Within r2SCAN+rVV10, orthorhombic AgBa (No. 62) is found to have a bulk modulus of 25 GPa.

cubic HfCu₄Se₄ (No. 215) was studied in r2SCAN meta-GGA, where its bulk modulus equals 69 GPa.

Within r2SCAN meta-GGA, orthorhombic Zn₂SiTe₄ (No. 62) is found to have a bulk modulus of 29 GPa.

Within r2SCAN meta-GGA, Zr8C4N3 (C2/m) is found to have a bulk modulus of 221 GPa.

K6ZnBi5 (Pmmn) was studied in r2SCAN+rVV10, where its bulk modulus equals 16 GPa.

Within r2SCAN+rVV10, tetragonal Mg₄Te₃S (No. 115) is found to have a bulk modulus of 43 GPa.

Within r2SCAN meta-GGA, monoclinic Rh₅La₇ (No. 12) is found to have a bulk modulus of 59 GPa.

Within r2SCAN meta-GGA, triclinic Al₁₁O₁₅N (No. 1) is found to have a bulk modulus of 220 GPa.